DFT results

harmonic transition-state theory on RPBE//rev-vdW-DF2 predicts that the surface reaction Ti(NH)I3(ads) → Ti(HI)NI2(ads) on TiN(100) with N/Ti termination (remark: a bond is so stretched that an adsorbate may be little more than its pieces) has a log10 k_b(300 °C) in s⁻¹, backward reaction of 9.8.

RPBE on rescaled r2SCAN geometries gives an excess carbon atom in a-W2N (ensemble average over cells, no zero-point contribution) (remark: not checked against measurements; the glass itself settled at a site, which makes this unsure; for H in metallic glasses such barriers are mostly above the measured ones; a learned potential made the glass) an energy barrier to diffusion E_diff of 2.65 eV.